Calculated properties

bilayer of BiTeBr (Br-Bi-Te from the bottom) on BiTeBr (Te-Bi-Br from the bottom) midway between AbC AbC and AbC BcA stacking, registry given bottom first, anions in caps; r²SCAN+rVV10 (remark: not checked against measurements); energy difference ΔE from the AbC AbC configuration 17.92 meV per unit cell; spacing of the atomic planes bounding the van der Waals gap 3.145 Å
parallel bilayer of CdI2-type ZnBr2 on ZrSe2 in AbC CaB stacking, site letters run upward, cations lowercase and anions uppercase, layers constrained to equal in-plane lattice constants; optB86b-vdW (remark: not checked against measurements; sensitive to the choice of valence shells); energy difference ΔE from the AbC AbC configuration 70.50 meV per unit cell; spacing of the atomic planes bounding the van der Waals gap 3.716 Å
0°-aligned MgBr2-on-ZrSe2 heterobilayer with AbC-BcA stacking order, site letters run upward, cations lowercase and anions uppercase, layers constrained to equal in-plane lattice constants; r²SCAN+rVV10 (remark: not checked against measurements); energy difference ΔE from the AbC AbC configuration 9.19 meV per unit cell; spacing of the atomic planes bounding the van der Waals gap 3.296 Å; ΔV (top vacuum − bottom vacuum) 73.4 mV; wavenumber of the rigid-layer shear mode 12.5 cm^-1; rigid-layer breathing mode frequency 30.4 cm^-1; interlayer electron transfer (bottom to top) -1.81 ×10¹² cm⁻²
parallel bilayer of CdI2-type PbBr2 with its upper layer shifted 5/12 of the cell's long diagonal from AbC CaB stacking, labels start at the bottom plane, capital letters mark anions, AbC AbC stacking sits at 1/3; r²SCAN+rVV10 (remark: not checked against measurements); energy difference ΔE from the AbC AbC configuration 11.23 meV per unit cell; spacing of the atomic planes bounding the van der Waals gap 3.094 Å